Calculated properties

With TASK, we obtain for N on O's site near the interface of amorphous Al2O3 on bixbyite In2O3(001) (7.2 Å into the bixbyite In2O3 from interface 1) (remark: one site in one model; includes a wider rearrangement of the stack; the same calculation in HSE06 missed its lab check) a transition level above valence band of bixbyite In2O3 (+3/+2) of 0.39 eV.